an adatom of Sb on free-standing monolayer 2H-MoSe2 was studied in HSE06 (remark: such sites, shapes and spins missed their lab check), where its h_Sb above the outer atomic plane (q = 0) equals 3.40 Å, its atomic charge of Sb by Bader partitioning, total charge 0 equals 0.04 e, its total spin moment, charge state -1 equals 0.0 Bohr magnetons, its separation between the Sb atom and its closest neighbour, Se, for q = -1 equals 2.45 Å, its h_Sb above the outer atomic plane (q = -1) equals 2.44 Å and its atomic charge of Sb by Bader partitioning, total charge -1 equals -0.09 e. Within HSE06, an adatom of Sb on free-standing monolayer InSe (remark: such sites, shapes and spins missed their lab check) is found to have a h_Sb above the outer atomic plane (q = +1) of 2.31 Å, an atomic charge of Sb by Bader partitioning, total charge +1 of 0.49 e, a total spin moment, charge state 0 of 3 Bohr magnetons, a total spin moment, charge state -1 of 0.0 Bohr magnetons, a separation between the Sb atom and its closest neighbour, Se, for q = -1 of 2.53 Å and an atomic charge of Sb by Bader partitioning, total charge -1 of 0.14 e. Within HSE06, Sb_ad on free-standing ML phosphorene (remark: such sites, shapes and spins missed their lab check) is found to have a h_Sb above the outer atomic plane (q = 0) of 1.73 Å, an atomic charge of Sb by Bader partitioning, total charge 0 of 0.28 e, a total spin moment, charge state -1 of 0.0 Bohr magnetons, a separation between the Sb atom and its closest neighbour, P, for q = -1 of 2.39 Å, a h_Sb above the outer atomic plane (q = -1) of 1.71 Å and an atomic charge of Sb by Bader partitioning, total charge -1 of 0.15 e. isolated Sb adatom on an unsupported 1T-SnS2 monolayer was studied in HSE06 (remark: such sites, shapes and spins missed their lab check), where its h_Sb above the outer atomic plane (q = +1) equals 0.75 Å, its atomic charge of Sb by Bader partitioning, total charge +1 equals 0.99 e, its total spin moment, charge state 0 equals 1 Bohr magnetons, its separation between the Sb atom and its closest neighbour, S, for q = 0 equals 2.58 Å, its h_Sb above the outer atomic plane (q = 0) equals 0.76 Å and its atomic charge of Sb by Bader partitioning, total charge 0 equals 0.95 e. Within HSE06, an adatom of Sb on free-standing monolayer 1T-HfSe2 (remark: such sites, shapes and spins missed their lab check) is found to have a h_Sb above the outer atomic plane (q = +1) of 1.62 Å, an atomic charge of Sb by Bader partitioning, total charge +1 of 0.54 e, a total spin moment, charge state 0 of 1 Bohr magnetons, a separation between the Sb atom and its closest neighbour, Se, for q = 0 of 2.56 Å, a h_Sb above the outer atomic plane (q = 0) of 1.77 Å and an atomic charge of Sb by Bader partitioning, total charge 0 of 0.25 e.